When CsAu3Se2 (P-3m1) (-0.75% biaxial strain in the (10-10) plane) is calculated with PBEsol, the calculated band-gap energy is 1.4 eV.
We ran PET-MAD-S 1.6 (machine-learned potential) on elpasolite (dipotassium sodium hexafluoroaluminate) (-1% (111) biaxial strain) and found that its strain energy is 0.844 meV/atom and its average in-plane stress (tensile positive) is -1.020 GPa.
We ran LDA on BaNbAg₂Sb₄ (barium niobium silver antimonide) (P4mm) (in the BaZrAg₂Sb₄ lattice) and found that its N(E) within ~0.2 eV of EF is 0.393 states/eV per atom.
We ran PBE on VWSi₂ (vanadium tungsten silicide) (Pmmm) and found that its bulk modulus is 199 GPa.
We ran PBEsol on MgCdTe₂ (magnesium cadmium telluride) (R3m) (in the MgZnTe₂ lattice) (remark: without LO-TO splitting) and found that its highest optical phonon frequency at Γ is 288 1/cm.
We ran r2SCAN on LuInO₃ (lutetium indium oxide) (R3̄) and found that its V/N is 13 Å3/atom.
When In4PSb3 (Pmm2) (+3.6% uniaxial strain along [001]) is calculated with PBEsol, the lattice parameter along the a axis is 4.447 Å, the unit-cell edge length b is 8.917 Å, the lattice parameter c is 6.556 Å, the ρ is 5.465 g cm⁻³, the average nearest-neighbor distance is 2.700 Å and the minimum first-shell distance around Sb is 2.801 Å.
When Bi₂CrNiO₆ (bismuth chromium nickel oxide) (P4mm) is calculated with PBEsol, the total magnetic moment per atom is 0.4 μB per atom.